Computed values

Q: What does DFT (r2SCAN) give for an In atom (bonded to 5 O; 3.86 Å from the defect) at interstitial H (charge -1; as a hydroxyl; nearest metals Ga at 2.4 Å, Zn at 2.5 Å, In at 3.1 Å, Ga at 3.4 Å and Zn at 3.6 Å) in low-density amorphous InGaZnO4 (5.53 g/cm³) (remark: not checked against measurements; a learned potential made the glass; metals trap two of the electrons, and in HSE06 such forms are almost never as stable as charge +1; includes a lasting rearrangement of the glass; without the cell's charged background, about 0.2 eV higher per unit of positive charge; with the core hole its sign may differ)?
A: The initial-state In 1s core-level binding energy shift relative to the In average in the defect-free film is -0.45 eV and the In 1s binding energy shift without final-state effects, relative to the same atom in the absence of the defect is -0.24 eV.